* splitting of surface-bound Ta(CH₃OH)(CH₃O)₃(NH₂) into surface-bound Ta(CH₃O)₃(NH₂) and CH₃OH on the nitrogen-terminated (10-11) face of the epsilon phase of TaN: rev-vdW-DF2 Ta-O bond length in the transition state (breaking bond) 2.79 angstrom, magnitude of the TS imaginary frequency with the slab atoms held fixed 79 1/cm, net Bader charge of the adsorbate at the transition state -0.30 e, zero-point vibrational energy correction to the forward reaction barrier -0.04 eV